First-principles data

When non-crystalline GeAsSe (atomic ratio Ge:As:Se = 22:42:36) is calculated with r2SCAN with HSE06's shift (remark: a learned potential made the glass; this method failed a lab check: Tauc gap, between like materials), the calculated Tauc gap is 1.043 eV.
When non-crystalline Al34.5Na9.2O56.3 is calculated with r2SCAN with HSE06's shift (remark: a learned potential made the glass), the calculated Tauc gap is 5.240 eV and the real part of the refractive index at 633 nm is 1.618.
When amorphous Zr65Ba19Ti16 oxide is calculated with r2SCAN+rVV10 (remark: a learned potential made the glass; this method failed its lab check; its conductivities tend to be low), the kAF (T = 300 K) is 0.823 W/(m K) and the thermal diffusivity at 300 K is 0.357 mm²/s.
We ran a learned potential on amorphous Si54La46 oxynitride with 39% N and found that its density is 4.745 g/cm^3, its atomic density (N) is 69.785 atoms/nm³ and its average coordination number of the cations is 5.449.
We ran r2SCAN+rVV10 on non-crystalline Ge10.4Si9.1B7.7P6.4O66.4 (remark: a learned potential made the glass; the cells have voids) and found that its Born effective charge averaged over B atoms is 2.26 e, its Born effective charge averaged over Ge atoms is 3.36 e, its Born effective charge averaged over O atoms is -1.58 e, its Born effective charge averaged over P atoms is 3.51 e and its Born effective charge averaged over Si atoms is 3.38 e.
When amorphous Sb18Ga13Te45.5Se23.5 is calculated with r2SCAN+D3 (remark: a learned potential made the glass), the calculated Eg (without band tails) is 1.154 eV.
When Mn on Ga's site in amorphous InGaZnO4 (mean over sites, Fermi level at the valence band's top, against δ-Mn and α-Ga) is calculated with r2SCAN (remark: the same calculation in HSE06 failed its lab check; a learned potential made the glass), the ΔEf (charge state +2) is -0.68 eV, the ΔEf (charge state +1) is -0.83 eV, the ΔEf (charge state 0) is 0.20 eV and the ΔEf (charge state -1) is 2.45 eV.
We ran HSE06 on the point defect Ba_La in non-crystalline La2Si2O7 (mean over sites) (remark: this method missed its lab check; a learned potential made the glass) and found that its vertical (Franck–Condon) 0 → -1 transition level above the VBM is 3.05 eV and its unrelaxed charge transition level, energy below E_CBM, 0 → -1 in the 0 geometry is 2.83 eV.